{"formula": "chalcopyrite ZnSiAs2", "sg": "I-42d", "case": "temperature: 900", "xc": "r²SCAN+rVV10", "c-axis lattice thermal conductivity at 900 K from the Boltzmann transport equation with r2SCAN [W/m-K]": 5.91}